DFT results

When the aqueous conversion of [Fe(C2H3O2)2(H2O)4]⁺ (octahedral, sextet, ligand bound by 2 carboxyl O) to [Fe(C2H3O2)2(H2O)3]⁺ (octahedral, sextet, ligand bound by 3 carboxyl O) (balanced by liquid water; ligand, in any protonation state: acetate) is calculated with ωB97M-V/SMD//B3LYP-D4 with no outer waters (remark: not checked against measurements), the Gibbs energy change under standard-state conditions at 25 °C is 1.7 kJ/mol.
We ran ωB97M-V//ωB97X-D3(BJ) on the gas-phase addition Mo((CH3)3CN)2(N(CH3)2)2 + H2 → MoH((CH3)3CNH)((CH3)3CN)(N(CH3)2)2 (remark: not checked against measurements) and found that its ΔH‡ (298 K, singlet path, vs. separated reactants) is 160.4 kJ/mol.
When indium-doped wurtzite AlN (25% of cation sites) with dopants only in alternate basal planes (stress: 0, cell: Al₃₆In₁₂N₄₈, polarization switching: homogeneous, path: via layered hexagonal) is calculated with r2SCAN+rVV10 (remark: not checked against measurements), the switching barrier Eb is 382.7 meV per formula unit, the relative energy of the reversed state (initial state = 0, dopants not redistributed) is 0.1 meV per formula unit and the ferroelectric polarization Ps along c, half of the total reversal 2P_s is 130.7 μC cm⁻².
When a nitrogen interstitial defect in sapphire (aluminum oxide) (charge -1, atom: N with 1 O at 1.50 Å and 3 Al at 1.84 to 1.90 Å, part of the defect) is calculated with PBEsol ΔSCF on r2SCAN geometries (remark: such values missed their lab check), the N 1s BE shift referenced to the nitrogen-on-oxygen defect with charge -1 is 1.95 eV.
When *CH₃C(O)NC + *O → *CH₂C(O)NC + *OH on Ru(10-15) is calculated with r2SCAN+rVV10//rev-vdW-DF2 (remark: the same calculation in rev-vdW-DF2 missed its lab check; the barrier may be too low, as DFT didn't follow the whole path), the reaction barrier referenced to the separately adsorbed reactants is 1.46 eV.
We ran PBE0-D3(BJ)//ωB97X-D3(BJ) on the gas-phase dissociative electron attachment e⁻ + Sn(OH)(acac) → Sn(acac)⁻ + OH (acac: acetylacetonato) (remark: not checked against measurements; a ground state's spin is unsure) and found that its thermochemical threshold Eth(0 K) is 3.38 eV.
When gaseous [InCl2(OMe)]2 is calculated with PBE0-D3(BJ), the μ is 0.02 D, the highest occupied molecular orbital (HOMO) energy is -9.15 eV, the theoretical HOMO-LUMO energy gap is 6.64 eV, the zero-point energy (ZPE) is 234.1 kJ/mol, the standard molar entropy at 298 K is 570 J/(mol K) and the harmonic frequency of the mode with the highest IR intensity is 1067 cm^-1.
When oxygen interstitial (O_i) in amorphous In-Zn oxide with In:Zn = 1:3 (at a site where it rests at charge 0 as a peroxide ion, with O bonded to Zn at 1.94 Å, Zn at 2.08 Å, Zn at 2.15 Å, and O bonded to Zn at 1.99 Å, Zn at 2.14 Å, Zn at 2.29 Å, Fermi level at the conduction band minimum, against ½O2) is calculated with HISS (remark: a learned potential made the glass; not checked against measurements, and a related check on crystals missed; one site in one model; includes a lasting rearrangement of the glass), the energy of formation for charge state -2 is -1.13 eV.